DFT results

RPBE predicts that CsCl-type MnHg (space group Pm-3m) has a density of states within about 0.4 eV of the Fermi energy of 0.595 states/eV per atom and a highest spin magnetic moment among all atomic sites of 3.814 Bohr magnetons. Experiment gives it an ordered moment of 3.7 μB (powder, for Mn, neutron diffraction).
BKS (force field) gives rutile-type silicon dioxide (-2.4% axial strain in the [110] direction) an elastic strain energy of 9.260 meV/atom and a uniaxial tensile stress (negative in compression) of -16.64 GPa.
DFT-LDA predicts that FeSi-type ruthenium monosilicide has an E_form of -0.67 eV atom⁻¹. Measurements on RuSi (phase not stated) find a formation enthalpy of -84.5 kJ/mol (298 K).
HSE predicts that a nanosheet of SnPtS4 has an ionization potential of 6.81 eV.